DFT results

| compound | space group | system | method | second-best-axis μ$_n$ at 600 K computed with AMSET [cm2/V·s] | Fröhlich scattering fraction for electrons in the impurity-free crystal at 600 K [%] | intrinsic electron–polar-phonon scattering rate at 600 K [per ps] | electron mobility at n = 10¹⁹ cm⁻³ and 600 K (AMSET) [cm2/V·s] | electrical conductivity at an electron concentration of 10¹⁹ cm⁻³ and 600 K (AMSET) [S/cm] | maximum n-type power factor along the best axis at 600 K (AMSET) [μW/(cm K²)] |
|---|---|---|---|---|---|---|---|---|---|
| In4Se5 | C2 | temperature: 600, carriers: electrons, doping: 19 | DFT (r2SCAN) | 13 | 88 | 269.4 | 10 | 15 | 12.6 |